Computed values

formula & space group & system & experiment & method & result \\
\hline
Cd6B2C3O3 & Pmm2 & - & - & MACE-MPA-0 (machine-learned potential) & lowest optical phonon at the zone centre (negative if imaginary) -91.06 cm⁻¹ \\
InGaS$_{2}$ & - & atomically thin sheet & - & PBEsol & lowest optical phonon at the zone centre (negative if imaginary) 53.79 cm⁻¹ \\
L10 FePd & P4/mmm & at 10 GPa & - & PET-OMat-S (machine-learned potential) & lowest optical phonon at the zone centre (negative if imaginary) 204.5 cm⁻¹ \\
WPtPd2Si4 & Pm & - & - & PET-OMat-S (machine-learned potential) & lowest optical phonon at the zone centre (negative if imaginary) 79.51 cm⁻¹ \\
YScIn$_{2}$N$_{4}$ & Pm & - & - & PET-OMAD-S (machine-learned potential) & lowest optical phonon at the zone centre (negative if imaginary) 86.08 cm⁻¹ \\
Ag$_{2}$AlGaSe$_{4}$ & I$\bar{4}$ & - & - & PBE & lowest optical phonon at the zone centre (negative if imaginary) 27.56 cm⁻¹ \\
PtPdSi & F$\bar{4}$3m & - & - & r2SCAN & lowest optical phonon at the zone centre (negative if imaginary) 178.3 cm⁻¹ \\
PbGe$_{2}$SiO$_{8}$ & Cmm2 & - & - & PET-OMAD-S (machine-learned potential) & lowest optical phonon at the zone centre (negative if imaginary) 96.08 cm⁻¹ \\
cubic strontium difluoride & - & at 2 GPa & SrF2 (fluorite, Fm-3m) at ambient pressure: electronic permittivity = 2.07 & PBE+D4 & lowest optical phonon at the zone centre (negative if imaginary) 221.7 cm⁻¹; mean electronic relative permittivity 2.247 \\
ZrGe$_{4}$SiN$_{8}$ & R3m & - & - & PET-OMAD-S (machine-learned potential) & lowest optical phonon at the zone centre (negative if imaginary) 145.8 cm⁻¹ \\
KHF$_{2}$ (potassium acid fluoride) & I4/mcm & +1.2% biaxial strain in the (110) plane & unstrained KHF2 (I4/mcm): refractive index = 1.327 (at 589 nm, least principal value) & LDA & lowest optical phonon at the zone centre (negative if imaginary) 103.7 cm⁻¹; mean electronic relative permittivity 2.014; long-wavelength refractive index (mean over directions) 1.419 \\
NbAs (niobium monoarsenide) & I4$_{1}$md & +2.4% biaxial strain in the (001) plane & - & r2SCAN & lowest optical phonon at the zone centre (negative if imaginary) 142.5 cm⁻¹ \\
Si (elemental silicon) & C2/m & - & - & GFN1-xTB (tight binding) & lowest optical phonon at the zone centre (negative if imaginary) 88.55 cm⁻¹ \\
wurtzite cadmium(II) telluride & P6$_{3}$mc & +1.6% biaxial strain in the (0001) plane & - & PBEsol & lowest optical phonon at the zone centre (negative if imaginary) 28.15 cm⁻¹ \\
LaAl$_{6}$ & Pm$\bar{3}$m & - & - & WC & lowest optical phonon at the zone centre (negative if imaginary) -95.22 cm⁻¹ \\
Pt$_{3}$TeO$_{6}$ & R3 & - & - & PET-OMat-S (machine-learned potential) & lowest optical phonon at the zone centre (negative if imaginary) -41.56 cm⁻¹ \\